First-principles data

r2SCAN+D3(BJ)-ATM+SOC predicts that the S_Se defect (next to 3 Mg and 3 Sc) in MgScSe₂ in P3̄m1 (1 in every 18 substituted) (remark: doubtful: it includes the strain energy of another functional's geometry) has a ΔE_sub of -0.49 eV.
PET-MAD-S 1.6 (machine-learned potential) predicts that the Sn_Sb defect in NiAs-type cobalt monoantimonide in P6₃/mmc (1 in every 16 substituted) has a ΔE_sub of 0.30 eV.
PBEsol gives Sb substituting for P in Sr3MgP in Pm-3m (1 in 8) a ΔE_sub of 1.14 eV.
PBEsol predicts that N substituting for C in Nb2AuC in P63/mmc (1 in 8) has a ΔE_sub of -1.17 eV.
r2SCAN+rVV10 predicts that the Cd_Co defect in Co₃Si in P6₃/mmc (1 in every 18 substituted) has a ΔE_sub of 2.37 eV.
r2SCAN gives Pb substituting for Al in Au5Ag4Al in P4/mmm (1 in 4) a ΔE_sub of 2.53 eV.
PET-MAD-S 1.6 (machine-learned potential) gives Ga substituting for Ge in Pt3Ge2Si2 in P-1 (1 in 10) a ΔE_sub of -0.35 eV.
PET-MAD-S 1.6 (machine-learned potential) predicts that Cd substituting for Au (6-fold site) in ScAuOSe in P21 (1 in 8) has a ΔE_sub of -0.67 eV.
mBEEF gives the Hf_Ta defect (site 2 of 2) in O₁₁SrTa₄ in P6₃22 (1 in every 8 substituted) (remark: doubtful: it includes the strain energy of another functional's geometry) a ΔE_sub of 0.29 eV.
HSE06 gives the Te_Sb defect (next to 1 In and 5 Sn) in InSb₃Sn₂ in I4/mmm (1 in every 15 substituted) (remark: doubtful: it includes the strain energy of another functional's geometry) a ΔE_sub of -0.64 eV.
PBEsol gives Mo substituting for Ta (3-fold site) in Ta3AlC2 in P63/mmc (1 in 24) a ΔE_sub of 0.80 eV.
PET-OMat-S (machine-learned potential) predicts that the Cs_Rb defect in F₆HgNaRb₂ in I4/m (1 in every 6 substituted) has a ΔE_sub of -0.04 eV.
MACE-MPA-0 (machine-learned potential) predicts that As substituting for N (site 6 of 6) in Sc2In3GaN6 in Cm (1 in 24) has a ΔE_sub of 2.88 eV.
SevenNet-l3i5 (machine-learned potential) predicts that the Ge_As defect in AsCuPd₅ in P4/mmm (1 in every 4 substituted) has a ΔE_sub of -0.06 eV.
r2SCAN predicts that the Zn_Cu defect (9-fold site) in Cu₃KSe₂ in C2/m (1 in every 18 substituted) has a ΔE_sub of 0.51 eV.
r2SCAN predicts that the W_Fe defect in Heusler Co₂FeSi (1 in every 8 substituted) has a ΔE_sub of 1.42 eV.
r2SCAN+D3(BJ)-ATM predicts that the Ti_In defect (site 1 of 2) in bixbyite indium sesquioxide in Ia3̄ (1 in every 16 substituted) has a ΔE_sub of -3.10 eV.
LDA gives the Ta_Hf defect (14-fold site) in CoHf₆P₂ in P31m (1 in every 18 substituted) (remark: doubtful: it includes the strain energy of another functional's geometry) a ΔE_sub of 0.17 eV.
LDA predicts that Au substituting for Pd in Mg3Pd3In in R-3m (1 in 12) (remark: doubtful: it includes the strain energy of another functional's geometry) has a ΔE_sub of 0.56 eV.
r2SCAN gives the Fe_Si defect in Ag₂BeSiTe₄ in I4̄ (1 in every 4 substituted) a ΔE_sub of 0.72 eV.
r2SCAN+rVV10 predicts that the Ga_Co defect in CaF2-type cobalt disilicide (1 in every 8 substituted) has a ΔE_sub of 2.26 eV.
r2SCAN predicts that the Cu_Zn defect (site 2 of 2) in BiO₆ScZn₂ in R3 (1 in every 8 substituted) (remark: doubtful: the run may have ended in a false, metastable or unconverged electronic or spin state) has a ΔE_sub of 2.44 eV.
PET-OMAD-S (machine-learned potential) predicts that the Ga_Al defect in cubic titanium trialuminide (1 in every 48 substituted) has a ΔE_sub of -0.05 eV.
HSE06 gives As substituting for Si in ZrPdSi in Pnma (1 in 8) a ΔE_sub of -0.16 eV.